Calculated properties

Q: What does optB88-vdW give for triclinic ordered CaBiO2I0.25Br0.5Cl0.25 in P1 (remark: doubtful: it includes the strain energy of another functional's geometry)?
A: The mixing enthalpy with respect to Cm Ca4Bi4O8IBr3 and Cm Ca4Bi4O8ICl3 is 1.496 meV per atom.